Simulation summary

With MACE-MPA-0 (machine-learned potential), we obtain for Zr₂Ge (I4/mcm, #140) a G_Hill of 74.23 GPa, an E_VRH of 183.1 GPa, a c11 of 202.7 GPa, a c12 of 71.76 GPa, a c13 of 73.79 GPa and a c33 of 186.8 GPa.

Calculations on Lu₃NiPd₂Pb₃ (P6̄, #174) with HSE06 yield a mean atomic volume of 21.4 Å3/atom.

Calculations on substitutional Cu on the Ga site (CuGa) in SC16 gallium arsenide (Pa3̄, #205) (1-in-32 replacement) with r2SCAN yield a substitutional energy of 1.26 eV.

Calculations on Nb substituting for Ni in L12 Ni3Fe (Pm-3m) (1 in 24) with HSE06 yield a density of states within about 0.4 eV of the Fermi energy of 0.247 states/eV per atom, a degree of spin polarisation around EF of -0.28 %, a total magnetic moment per cell of 42.11 μB and a largest atomic spin magnetic moment of 3.468 μB.

With PBEsol, we obtain for a neutral Cr vacancy defect (VCr) in Cr₂RhN (P6̄m2, #187) (36 atoms/cell) a density of states within about 0.4 eV of the Fermi energy of 0.931 states/eV per atom.

With TM, we obtain for HfV₂B₆ (P3̄1m, #162) a density of states within about 0.4 eV of the Fermi energy of 0.414 states/eV per atom.

Calculations on Co4GaSe8 (F-43m) with HSEsol yield a computed energy band gap of 0.00 eV.

With MACE-MPA-0+D3(BJ) (machine-learned potential), we obtain for Re2S3Se (P-1) a K0 of 66 GPa.

With PBEsol, we obtain for the (010) surface of MgCdO2 (Pmmn) (6.7 Å film) an IP of 5.08 eV.

Calculations on the pyroxene-type BiGaO₃(001) surface (5.0 Å thick film) with HISS yield an IP of 6.44 eV.

Calculations on a neutral S vacancy defect (VS) (site 5 of 6) in Cd₂Zn₅S₆Te (R3m, #160) (42 atoms/cell) with B3LYP+SOC yield a computed widest band gap in the vicinity of the Fermi level of 1.159 eV and a computed occupied-unoccupied gap of 1.159 eV.

Calculations on substitutional S on the Cl site (SCl) (site 2 of 2) in rubidium chloride (R3m, #160) (S doping level: 12.5%) with PBEsol+SOC (remark: doubtful: differences from other cells or methods may come from unequal k-meshes, smearings or other settings) yield a largest atomic spin magnetic moment of 0.491 μB.

Calculations on Ba₂SrAg₁₂ (Fmmm, #69) with MACE-MPA-0 (machine-learned potential) yield a mean atomic volume of 25.5 Å3/atom.

Calculations on Pd₂Ga₂Al (P3̄m1, #164) with r2SCAN yield a mean atomic volume of 16.0 Å3/atom.

With PBEsol, we obtain for TiPdIn (P6̄2m, #189) (remark: without LO-TO splitting) a top zone-centre optical mode of 230 cm⁻¹.

Calculations on a neutral Mo antisite on the Hf site (MoHf) in HfTiMoCo (F4̄3m, #216) (32-atom supercell, referenced to the pure elements) with r2SCAN yield an E_f of 0.04 eV.